Computed values

## AlB₄O₁₂Sc₃ (#155)
GGA-PBE results
density: 3.31 g/cm³
energy above competing phases: 113 meV/atom
cohesive energy: 6.74 eV/atom

## Sr₂MnPtO₆ (strontium manganese platinum oxide) (#225)
GGA-PBE results
density: 7.13 g/cm³
energy above competing phases: 154 meV/atom
cohesive energy: 4.93 eV/atom
states at Fermi level: 0.39 per eV per atom

## NaMn₂CuP₂ (sodium manganese copper phosphide) (#129)
r2SCAN meta-GGA results
density: 4.31 g/cm³
energy above competing phases: 15 meV/atom
cohesive energy: 3.56 eV/atom

## ScWB₄ (scandium tungsten boride) (#65), NSP calculation
r2SCAN meta-GGA results
density: 8.25 g/cm³
cohesive energy: 6.79 eV/atom
states at Fermi level: 0.19 per eV per atom

## BaLuCuTe2S (Cmcm)
r2SCAN meta-GGA results
density: 6.69 g/cm³
energy above competing phases: 26 meV/atom
cohesive energy: 4.54 eV/atom

## BaAl₂Si₂ (barium aluminum silicide) (#139)
r2SCAN meta-GGA results
density: 3.57 g/cm³
energy above competing phases: 12 meV/atom
cohesive energy: 4.07 eV/atom
states at Fermi level: 0.19 per eV per atom

## BiPtSe (P213)
GGA-PBEsol results
density: 11.99 g/cm³
states at Fermi level: 0.46 per eV per atom

## Nb₆RhGe (niobium rhodium germanide) (#200)
GGA-PBE results
density: 8.84 g/cm³
energy above competing phases: 37 meV/atom
cohesive energy: 6.69 eV/atom
states at Fermi level: 1.45 per eV per atom

## Pt₂Te₃ (platinum telluride) (#166)
r2SCAN+D4 results
density: 10.67 g/cm³
states at Fermi level: 0.26 per eV per atom

## MnScO3 (Pnma)
r2SCAN+U results
density: 4.77 g/cm³
energy above competing phases: 65 meV/atom
measured: MnScO3 (P63cm): density = 4350 kg/m³, or 4.35 g/cm³

## NdRh₆InB₂ (neodymium rhodium indium boride) (#225)
r2SCAN meta-GGA results
density: 10.28 g/cm³
states at Fermi level: 0.643 per eV per atom

## K₂LiVS₄ (potassium lithium vanadium sulfide) (#70)
GGA-PBE results
density: 2.04 g/cm³
energy above competing phases: -18 meV/atom
cohesive energy: 3.82 eV/atom

## CuTaS2 (R3m)
r2SCAN meta-GGA results
density: 7.90 g/cm³
energy above competing phases: 57 meV/atom
cohesive energy: 5.34 eV/atom
states at Fermi level: 0.02 per eV per atom

## AsBiIr₂S₂ (#4)
r2SCAN+rVV10 results
density: 11.30 g/cm³
energy above competing phases: 68 meV/atom
cohesive energy: 4.96 eV/atom

## InIr₃S₆ (indium iridium sulfide) (#146)
r2SCAN meta-GGA results
density: 8.30 g/cm³
energy above competing phases: 56 meV/atom
cohesive energy: 4.66 eV/atom

## NaGaH3 (P21/c)
r2SCAN meta-GGA results
density: 2.39 g/cm³
cohesive energy: 2.37 eV/atom

## RbLi₃BeO₃ (rubidium lithium beryllium oxide) (#4)
r2SCAN meta-GGA results
density: 3.14 g/cm³
energy above competing phases: 18 meV/atom
cohesive energy: 4.32 eV/atom

## Cl₂CsI (#166)
r2SCAN+rVV10 results
density: 4.00 g/cm³
energy above competing phases: -52 meV/atom
cohesive energy: 2.60 eV/atom
measured: density = 3.86 g/cm³

## L12 Fe₃Ga
r2SCAN meta-GGA results
density: 8.16 g/cm³
cohesive energy: 4.33 eV/atom
states at Fermi level: 0.39 per eV per atom

## NiSSe (#198)
r2SCAN meta-GGA results
density: 5.59 g/cm³
energy above competing phases: 18 meV/atom
cohesive energy: 3.74 eV/atom

## Sr₂CaF₆ (strontium calcium fluoride) (#71)
r2SCAN meta-GGA results
density: 3.99 g/cm³
energy above competing phases: 12 meV/atom
cohesive energy: 5.45 eV/atom

## intermetallic FeRuAl₂ (#225), NSP calculation
r2SCAN meta-GGA results
density: 7.02 g/cm³
cohesive energy: 4.91 eV/atom
states at Fermi level: 1.114 per eV per atom

## AlCl₂STl (#62)
r2SCAN meta-GGA results
density: 4.06 g/cm³
energy above competing phases: 48 meV/atom
cohesive energy: 3.62 eV/atom

## B₂HfMnO₆ (#148)
r2SCAN+U results
density: 5.65 g/cm³